Computed values

compound, symmetry, system, theory, result
CuIrSc2, "Immm, #71", -, DFT-HSE06, density of states within about 0.4 eV of the Fermi level 0.468 states/eV per atom
Nb2TaN3, "P4/mmm, #123", -, DFT-HSE06, density of states within about 0.4 eV of the Fermi level 0.519 states/eV per atom
In2SnTi5O2, "I4/mmm, #139", -, MGGAC, density of states within about 0.4 eV of the Fermi level 0.797 states/eV per atom
Ti6Nb2VZn3, Cmmm, -2.4% biaxial strain in the (001) plane, SOGGA11, "density of states within about 0.4 eV of the Fermi level 1.345 states/eV per atom; energy relative to the unstrained cell 7.484 meV/atom; mean in-plane stress, positive in tension -2.951 GPa"
Cu2CdO3, "Pmmn, #59", -, DFT-r2SCAN, density of states within about 0.4 eV of the Fermi level 0.284 states/eV per atom; highest zone-centre vibration of the computed cell 580.6 cm⁻¹
Y2CoNiSe6, R-3, -, DFT-r2SCAN, density of states within about 0.4 eV of the Fermi level 0.461 states/eV per atom; highest zone-centre vibration of the computed cell 226.0 cm⁻¹
AuCuPd8, "Cmmm, #65", -, DFT-PBEsol, density of states within about 0.4 eV of the Fermi level 1.406 states/eV per atom; shear modulus (Hill average) 50.50 GPa; Young's modulus (Hill average) 139.6 GPa; highest zone-centre vibration of the computed cell 222.9 cm⁻¹; energy of mixing from Pd4Cu and Pd4Au in the I4/mmm structure -1.330 meV/atom; Poisson's ratio (Hill average) 0.382
NbW4Mo, Amm2, -, rSCAN, density of states within about 0.4 eV of the Fermi level 0.422 states/eV per atom
AlTiB4, "P6/mmm, #191", (2+2) SL, DFT (LDA), density of states within about 0.4 eV of the Fermi level 0.198 states/eV per atom
GaAl6N3As4, R3m, on the lattice of GaAl6N3P4, WC, density of states within about 0.4 eV of the Fermi level 0.097 states/eV per atom
In6BiPt3, Cm, -, DFT-HSE06, density of states within about 0.4 eV of the Fermi level 0.292 states/eV per atom
rock-salt YSb, "Fm-3m, #225", -, MS-PBEl, density of states within about 0.4 eV of the Fermi level 0.130 states/eV per atom
VW, Pm-3m, -, HISS, density of states within about 0.4 eV of the Fermi level 0.729 states/eV per atom
TaNbRu2, Imma, -, TM, density of states within about 0.4 eV of the Fermi level 0.904 states/eV per atom; energy of mixing from TaRu and NbRu in the Cmmm structure 0.387 meV/atom
Ta2Nb3HfC6, P3m1, -, DFT (LDA), density of states within about 0.4 eV of the Fermi level 0.320 states/eV per atom
CuLu2La, "P4mm, #99", -, DFT-r2SCAN, density of states within about 0.4 eV of the Fermi level 1.233 states/eV per atom